[vdW-DF-C09] Co2SnZr (Fm-3m), in the unit cell of TiCo2Sn (remark: doubtful: the smearing may have much effect on the result): DOS within ~0.2 eV of EF = 0.828 states/eV per atom, mean magnitude of the group velocity on the Fermi surface = 2.224 10⁵ m/s, degree of spin polarisation around EF = -20.44 %, highest spin magnetic moment among all atomic sites = 0.730 μB